DFT results

Crystal; Space group; Case; Method; Density of states within about 0.4 eV of the Fermi level [states/eV per atom]
YOs2Si2; I4/mmm; neutral Os interstitial (Os_i), calculated in a cell of 25 atoms; BEEF-vdW; 0.527